| crystal | space group | case | method | remark | result |
|---|---|---|---|---|---|
| cubic SiGe | F4̄3m | Si knock-on, one 11.9 eV recoil event along [-1 1 0.2] in a 144-atom cell at 0 K, 4-fold coordinated by Ge, launched 43° from the vector to a bonded neighbour, initial line of flight passing 0.5 Å from the Si atom 3.9 Å ahead | r²SCAN molecular dynamics | - | PKA displacement at t = 3.75 fs 0.34 Å; PKA displacement at t = 5.03 fs 0.45 Å; PKA displacement at t = 7.69 fs 0.67 Å; PKA displacement at t = 12.07 fs 1.00 Å; PKA displacement at t = 16.92 fs 1.32 Å; PKA displacement at t = 25.26 fs 1.83 Å |
| ZrAl in the amorphous state | - | quenched from the melt | r²SCAN on PBEsol geometries | a learned potential made the glass | approximate fraction of the projected DOS at the Fermi energy on Zr atoms 92 %; approximate fraction of the projected DOS at the Fermi energy on Al atoms 8 % |
| marcasite-type CoSb₂ | - | structure optimized with r2SCAN, axes chosen so that b > a > c | r2SCAN meta-GGA | - | ballistic-limit conductance per cross-sectional area, current crossing the (001) plane 0.442 ×10¹⁵ S/m²; ballistic-limit conductance per cross-sectional area, current crossing the (100) plane 0.190 ×10¹⁵ S/m²; ballistic-limit conductance per cross-sectional area, current crossing the (010) plane 0.194 ×10¹⁵ S/m²; ballistic-limit conductance per cross-sectional area, current crossing the (110) plane 0.194 ×10¹⁵ S/m²; ballistic-limit conductance per cross-sectional area, current crossing the (101) plane 0.393 ×10¹⁵ S/m²; ballistic-limit conductance per cross-sectional area, current crossing the (011) plane 0.396 ×10¹⁵ S/m² |
| splitting of surface-bound SiF₂I into surface-bound SiFI and one fluorine adatom on the silicon/titanium-terminated (131) face of C54 TiSi₂ (a-axis shortest, c-axis longest) | - | - | rev-vdW-DF2 | this method missed its lab check | forward barrier E_a,fwd, referenced to the adsorbed reactant 0.64 eV |
| hydroxylated rutile SnO2(110), with 4.7 terminal OH and 4.7 bridging OH per nm², after replacing 0.8 OH per nm² by Cl | - | 1.29 nm^2 surface supercell | r²SCAN+rVV10 | sensitive to the slab's thickness | Q_Bader (mean) of added Cl bound to 1 Sn -0.62 e; r(Cl-Sn), average bond length for added Cl atoms bonded to 1 Sn 2.429 Å |
| (001)Si/SiO₂ structure (model no. 2) | - | interstitial H (charge -1; at the interface; nearest its centre are H at 0.0 Å, Si at 1.5 Å and O at 2.3 Å) in a stack | PBEsol on HSE06 geometries | atoms' shifts narrowly missed their lab check; one small model of the interface | defect-induced O 1s core-level binding-energy shift without final-state effects, for an individual atom 2.9 Å from the defect centre -0.27 eV; defect-induced O 1s core-level binding-energy shift without final-state effects, for an individual atom 3.0 Å from the defect centre -0.31 eV; defect-induced Si 2p core-level binding-energy shift without final-state effects, for an individual atom 3.0 Å from the defect centre -0.39 eV; defect-induced Si 2p core-level binding-energy shift without final-state effects, for an individual atom 3.2 Å from the defect centre -0.39 eV; defect-induced Si 2p core-level binding-energy shift without final-state effects, for an individual atom 3.4 Å from the defect centre -0.24 eV; defect-induced O 1s core-level binding-energy shift without final-state effects, for an individual atom 3.4 Å from the defect centre -0.39 eV |
| a single Si adatom on Ag(111) | - | - | r²SCAN+rVV10 | - | exchange-reaction energy with a surface atom -0.064 eV |
| the reaction SiCl2N(C(CH3)(NCH(CH3)2))(CH(CH3)2)* → SiClN(C(CH3)(NCH(CH3)2))(CH(CH3)2)* + Cl* on Si-terminated CoSi2(111) | - | - | optB88-vdW//rev-vdW-DF2 | the same calculation in rev-vdW-DF2 missed its lab check | forward barrier E_a,fwd, referenced to the adsorbed reactant 0.53 eV |
| GaSb | - | Ge(Ga), defect charge +1, concentration 1e20 cm⁻³, carrier-phonon scattering not included | PBEsol (partly with r²SCAN force constants) + T-matrix and Boltzmann transport | the same calculation in r2SCAN missed its lab check on dopants that give free carriers; the defect's scattering is probably a little low; the change in the bonds probably reaches beyond the atoms calculated; the host's gap nearly or wholly closes in this functional | phonon thermal conductivity degradation (T = 300 K) 6.2 %; additional thermal resistivity at 300 K 2.2 m K/kW |
| amorphous In-Ga-O with In:Ga = 3:1 | - | O atom (bonded to 4 In; 3.76 Å from the defect) at interstitial H (charge -1; as H on metal; nearest metals In at 1.7 Å, Ga at 2.3 Å, In at 3.0 Å, Ga at 3.2 Å and Ga at 3.2 Å) | HSE06 on r²SCAN geometries | such values missed their lab check; a learned potential made the glass; the structure isn't a minimum in HSE06; usually not the lowest form at this charge; includes a lasting rearrangement of the glass | ¹⁷O quadrupolar coupling constant C_Q -1.52 MHz |
| Ge | - | Fe(Ge), spin state with total moment 5 μB for defect charge -1 and 4 μB for defect charge -2 | HISS | such values missed their lab check | reorganization energy in charge state -1, from the optimized geometry of charge state -2 0.03 eV; Huang–Rhys factor in charge state -1, starting from the geometry of charge state -2 1.7; effective phonon frequency ħΩ for charge state -1 in the -1/-2 configuration coordinate diagram 20 meV; reorganization energy in charge state -2, from the optimized geometry of charge state -1 0.03 eV; Huang–Rhys factor in charge state -2, starting from the geometry of charge state -1 1.7; effective phonon frequency ħΩ for charge state -2 in the -1/-2 configuration coordinate diagram 20 meV |
| gas-phase reaction InEt2(hmds) → InHEt(hmds) + C2H4 | - | hmds: bis(trimethylsilyl)amido | CCSD(T)//PBE0-D3(BJ) | not checked against measurements | enthalpy of reaction at 298 K 107.1 kJ/mol |
| Sr-doped monoclinic HfO₂ (P21/c) with Sr on 3.12% of cation sites and charge-compensating vacancies on 1.56% of O sites | - | fully relaxed, single Hf₃₁SrO₆₃ SQS | HSE06 hybrid DFT | not checked against measurements | mean electronic dielectric constant 4.22 |
| reaction iPr-amd* → CH3CH(CH3)NC(CH3)NC(CH3)CH3* + H* on Co/Si-terminated CoSi(100) | - | iPr-amd: N,N'-diisopropylacetamidinate | harmonic transition-state theory on rev-vdW-DF2 | this method missed its lab check on barriers | decadic logarithm of the forward rate coefficient in s⁻¹ at 200 °C 4.3; decadic logarithm of the forward rate coefficient in s⁻¹ at 300 °C 5.7; decadic logarithm of the forward rate coefficient in s⁻¹ at 400 °C 6.7; log10(k_rev/s⁻¹) at 300 °C, per site at unit coverages 7.7 |
| wurtzite AlN with Zn on 16.7% of the cation sites and Zr on 16.7% of the cation sites | - | (0001) film at -1% biaxial strain, one quasi-random Al32Zn8Zr8N48 cell | r²SCAN+rVV10 | - | effective coordination number of Al 3.9; mean interatomic distance from Al to its bonded neighbors 1.891 Å; effective coordination number of Zn 3.9; mean interatomic distance from Zn to its bonded neighbors 2.028 Å; effective coordination number of Zr 4.0; mean interatomic distance from Zr to its bonded neighbors 2.056 Å |
| reaction of H₂O₂ with SiH(OSiH₃)₃ in water to give H₂O and Si(OH)(OSiH₃)₃ | - | un-ionized molecules at 1 M in pure water, without explicit solvation | LC-ωPBE-D3(BJ)/SMD//B3LYP-D4 | checked against only a few measurements | Gibbs free energy change for the reaction at 25 °C -443.6 kJ/mol |
| reaction MoH(Cp)* → Mo(Cp)* + H* on Mo(110) | - | - | harmonic transition-state theory on optB88-vdW//rev-vdW-DF2 | the same calculation in rev-vdW-DF2 missed its lab check on barriers | decadic logarithm of the forward rate coefficient in s⁻¹ at 200 °C 9.4; decadic logarithm of the forward rate coefficient in s⁻¹ at 300 °C 10.1; decadic logarithm of the forward rate coefficient in s⁻¹ at 400 °C 10.5; log10(k_rev/s⁻¹) at 300 °C, per site at unit coverages 10.7 |
| β-Si₃N₄ | - | Hg(Si), spin state with total moment 1 μB for defect charge -1 and 0 μB for defect charge -2 | HISS | such barriers missed their lab check, and real ones can be far lower | Marcus barrier for hole capture in charge state -2 0.60 eV |
| surface-fluorinated (1̄11)-oriented monoclinic HfO₂ (fluorine areal density 18.3 nm⁻²) | - | surface F atom (bonded to Hf; 0.5 Å below the adsorbate-free surface's top heavy atom; one of 2 alike) beside intact adsorbed pyridine, coverage = 0.76/nm2 | PBEsol ΔSCF on r²SCAN+rVV10 geometries | its lab check passed, but had no case like this; the surface is metastable, as it has a lower form; a bond of the surface opens | fluorine 1s ionisation energy referred to the adsorbate-free surface's vacuum level after calibration against a single measured line 691.06 eV |
| elementary step CH₂C(C)C(CH₃)CO* + O* → CHC(C)C(CH₃)CO* + OH* on Ru(101̄5) | - | - | harmonic transition-state theory on rev-vdW-DF2 | this method missed its lab check on barriers; the barrier may be far too high, as the path may not begin at the reactant's lowest pose | log10 of the forward rate constant in s⁻¹ at 200 °C, per site at unit coverages -10.4; log10 of the forward rate constant in s⁻¹ at 300 °C, per site at unit coverages -6.2; log10 of the forward rate constant in s⁻¹ at 400 °C, per site at unit coverages -3.3; log10(k_rev/s⁻¹) at 300 °C, per site at unit coverages -2.4 |
| SiCl₃CH₃ adsorption on Ni-terminated δ-Ni₂Si(100), axes ordered b < a < c | - | - | optB88-vdW//rev-vdW-DF2 | the same calculation in rev-vdW-DF2 missed its lab check on binding energies | harmonic Gibbs free energy of adsorption at 10 Pa and 200 °C 0.18 eV; harmonic Gibbs free energy of adsorption at 10 Pa and 300 °C 0.43 eV; harmonic Gibbs free energy of adsorption at 10 Pa and 400 °C 0.68 eV |
| AlN | - | K(Al) | r2SCAN meta-GGA | - | Bader charge of the K atom in charge state -2 0.68 e |
| monoclinic Ga₂O₃ | - | Te(O), O sublattice position coordinated by 3 Ga atoms, mean separation 1.91 Å, total spin magnetization 0 μB (charge state +4), 1 μB (charge state +3) | HSE06 hybrid DFT | the same atoms are lower as another defect; a lower electronic state was found; one charge is never the lowest (negative U); one vibration describes it poorly; from an extrapolated curve; such values missed their lab check | Huang–Rhys factor in charge state +3, starting from the geometry of charge state +4 53 |
| nucleophilic cleavage of the Ge–H bond in GeH(GeH₃)₂–H (a cluster model for Ge) by the F⁻ anion in aqueous media | - | no further explicit waters, etchant at 1 mol/L, direct path with no adduct | ωB97M-V/SMD//B3LYP-D4 | this method missed its lab check; rough, as its top isn't a saddle; with so few waters the separated reactants lie too high, so the etchant seems too reactive; ωB97M-V's barriers for Ge and SiGe are far above those from measured etch rates | ΔE‡_elec(gas) contribution to ΔG‡ (25 °C) 39.7 kJ/mol; implicit-solvent correction to the activation free energy at 25 °C 57.8 kJ/mol; zero-point energy contribution to the Gibbs free energy of activation at 25 °C -7.8 kJ/mol; thermal enthalpy correction to ΔG‡ (excluding ZPE) at 25 °C 1.7 kJ/mol; -TΔS term in the Gibbs free energy barrier at 25 °C 21.9 kJ/mol |
| an isolated pair of neutral Sc and Co atoms | - | lowest electronic state found, relative to the separate atoms | scalar-relativistic ωB97M-V | not checked against measurements | interatomic potential at 0.2 Å 10568.7 eV; interatomic potential at 0.25 Å 6489.4 eV; interatomic potential at 0.3 Å 4155.6 eV; interatomic potential at 0.35 Å 2789.2 eV; interatomic potential at 0.4 Å 1960.9 eV; interatomic potential at 0.45 Å 1431.1 eV |
| amorphous hydrogenated silicon carbide (a-SiC:H) containing 42 at.% hydrogen (Si₄₀C₄₄H₆₀ model) | - | one HCl molecule | rev-vdW-DF2 on r²SCAN+rVV10 geometries | not checked against measurements; the glass is a bond-switching model; for the intact gas, which may also react with the glass; in some cells a lower path may be missing, or the gas reacts beyond the saddle | activation energy for permeation, from the gas phase to the top of the easiest path through the glass (median of 5 cells) 2.14 eV; activation energy for diffusion, from the most stable site to the top of the easiest path through the glass (median of 5 cells) 2.11 eV |
| Ag solute at the Σ13(320)[001] symmetric tilt grain boundary of fcc Cu | - | occupying Cu lattice sites, 4.34 solutes per nm² | PBEsol + Landauer transport | the same calculation in r2SCAN missed its lab check on pure metals' clean boundaries; may not be converged | Δγ_GB (specific resistance change from the clean GB) 0.052 fΩ m²; AR 0.168 fΩ m²; average reflection probability R 16.4 %; G/A (Landauer) 0.9754 ×10¹⁵ S/m² |
| gas-phase reaction SnMe3(NEt2) → SnMe3 + NEt2 | - | - | ωB97M(2)//PBE0-D3(BJ) | not checked against measurements | bond dissociation energy at 298 K (as an enthalpy) 271.6 kJ/mol |
| amorphous Al₂O₃/amorphous InGa₃Zn₂O₈ heterostructure | - | O atom (bonded to 2 Al at 1.78 to 1.94 Å, 1 Zn at 1.99 Å and 1 Ga at 2.29 Å; 0.5 Å into the amorphous Al2O3 from the interface) in a stack | HSE06 hybrid DFT | one small model of the interface | ground-state O partial charge from intrinsic atomic orbitals -0.95 e |
| N(CH₃)₂(ads) on N-precovered Rh(111) with an N areal density of 6.0 × 10^14 cm⁻² | - | cell cross-section 1.01 nm^2 | rev-vdW-DF2 | the layer has a lower arrangement that the search missed | closest N(ads)–Rh(surf) contact 2.10 Å; longest carbon-hydrogen bond length in the adsorbate 1.10 Å; C-N bond length of the adsorbed species 1.48 Å |
| CH₃CCHC adsorbed on the ScSi (010) face terminated by scandium and silicon (c axis shortest, b axis longest) | - | - | r²SCAN+rVV10//rev-vdW-DF2 | the same calculation in rev-vdW-DF2 missed its lab check | ΔE_form (ref. CH₄(g) and H₂(g)) 4.55 eV |
| w-GaN:B with B at 16.7% of cation sites | - | (0001) epitaxial film, -2% biaxial strain, alloy modeled by one Ga₄₀B₈N₄₈ SQS | r2SCAN meta-GGA | not checked against measurements | c-axis longitudinal acoustic velocity with piezoelectric stiffening 8.49 km/s |